Simulation summary

Calculations on the (101̄0) facet of hexagonal Pd₆Ge₂S (space group P6̄2m, No. 189) (6.0 Å thick layer) with HSE12s yield a calculated band gap of 0.00 eV. Calculations on PtSnMoS6 (space group P312) with rVV10 yield a calculated band gap of 0.15 eV.